First-principles data

NaPd3Tl5 [P6/mmm] / DFT (r2SCAN) / magnetic moment: 0.0 μB per atom